Simulation summary

HSE06 ΔSCF gives an In atom (bonded to 5 O at 2.08 to 2.17 Å; 5.2 Å from the defect's centre; 1.2 Å into the amorphous InGaZnO4 from the interface) at an O vacancy with added H (charge +3; 2.4 Å into the amorphous InGaZnO4 from the interface) in a stack of SiO2 on InGaZnO4 (both amorphous, model 2) (remark: atoms' shifts narrowly missed their lab check; one small model of the interface; includes a wider rearrangement of the stack; an unsure alignment; atoms move off their sites; the passivant doesn't stay bonded at the defect) a core-level In 3d binding-energy shift (relative to the same atom without the defect) of 0.34 eV. HSE06 ΔSCF on r2SCAN geometries gives an In atom (with a share of the trapped electrons; neighbours O at 2.14, 2.16, 2.21 and 2.26 Å; nearest metal In at 3.22 Å; 2.03 Å from the defect) at an O vacancy with one H 4.4 Å away (charge -1; as H on metal; the missing O was bonded to 2 In and 2 Zn; the metals nearest to the vacant site are In at 1.8 Å, In at 2.0 Å, Zn at 2.2 Å, Zn at 3.2 Å and In at 3.5 Å) in a-In-Zn-O (cation ratio In:Zn = 2:1) (remark: not checked against measurements; a learned potential made the glass; the structure isn't a minimum in HSE06; it may ionize in a larger cell; metals trap two of the electrons, and in HSE06 such forms are almost never as stable as charge +1; without the cell's charged background, about 0.2 eV higher per unit of positive charge) a core-level In 3d binding-energy shift (relative to its element's mean in the defect-free film) of -0.39 eV. r2SCAN ΔSCF gives an In atom (with a share of the trapped electrons; neighbours O at 2.15, 2.16 and 2.24 Å; nearest metal In at 2.85 Å; 2.09 Å from the defect) at an O vacancy holding one H (charge -1; as H on metal; the missing O was bonded to 3 In and 1 Zn; nearest metals In at 2.1 Å, In at 2.1 Å, Zn at 2.2 Å, In at 2.6 Å and Zn at 3.7 Å) in amorphous indium gallium zinc oxide with an atomic ratio of In:Ga:Zn = 10:1:1 (remark: not checked against measurements; a learned potential made the glass; it may ionize in a larger cell; metals trap two of the electrons, and in HSE06 such forms are almost never as stable as charge +1; without the cell's charged background, about 0.2 eV higher per unit of positive charge) a core-level In 3d binding-energy shift (relative to its element's mean in the defect-free film) of -0.14 eV. HSE06 ΔSCF on r2SCAN geometries gives an In atom (neighbours O at 2.19, 2.20, 2.20, 2.29 and 2.63 Å; H at 1.76 Å; nearest metal Zn at 3.03 Å; 1.76 Å from the defect) at an O vacancy holding two H (charge 0; as two H on metals; the missing O was bonded to 2 In and 2 Zn; nearest metals In at 2.0 Å, Zn at 2.0 Å, Zn at 2.2 Å, In at 2.7 Å and Ga at 3.3 Å) in amorphous InGaZnO4 (cooled at 3 K/ps) (remark: not checked against measurements; a learned potential made the glass) a core-level In 3d binding-energy shift (relative to its element's mean in the defect-free film) of 0.47 eV. LAK ΔSCF on r2SCAN geometries predicts that an In atom (with a share of the trapped electrons; neighbours O at 2.10, 2.28 and 2.33 Å; H at 1.86 Å; nearest metal Ga at 2.60 Å; 1.84 Å from the defect) at an O vacancy with one H 2.3 Å away (charge -1; as H on metal; the missing O was bonded to 2 In and 2 Ga; the metals nearest to the vacant site are In at 1.8 Å, Ga at 2.2 Å, In at 2.4 Å, Ga at 2.4 Å and In at 2.8 Å) in amorphous indium gallium zinc oxide with an atomic ratio of In:Ga:Zn = 3:2:1 (remark: not checked against measurements; a learned potential made the glass; metals trap two of the electrons, and in HSE06 such forms are almost never as stable as charge +1; without the cell's charged background, about 0.2 eV higher per unit of positive charge) has a core-level In 3d binding-energy shift (relative to its element's mean in the defect-free film) of -0.36 eV. LAK ΔSCF on r2SCAN geometries predicts that the nearest metal to an H on metal at an O vacancy holding one H (charge -1; with two electrons trapped on metals) in a-In-Zn-O (cation ratio In:Zn = 5:1) (remark: not checked against measurements; a learned potential made the glass; without the cell's charged background, about 0.2 eV higher per unit of positive charge; most sites may ionize in a larger cell; some sites aren't minima in HSE06; most sites are probably less stable than at charge +1) has a core-level In 3d binding-energy shift (relative to its element's mean in the defect-free film, mean over 11 sites where that is In) of -0.06 eV, a core-level In 3d binding-energy shift (relative to its element's mean in the defect-free film, lowest of 11 sites where that is In) of -0.69 eV, a core-level In 3d binding-energy shift (relative to its element's mean in the defect-free film, highest of 11 sites where that is In) of 0.42 eV, a core-level In 3d binding-energy shift (relative to its element's mean in the defect-free film, mean over the 7 sites where it's bonded to 4 O and 1 H) of 0.04 eV and a core-level In 3d binding-energy shift (relative to its element's mean in the defect-free film, mean over the 3 sites where it's bonded to 5 O and 1 H) of -0.31 eV.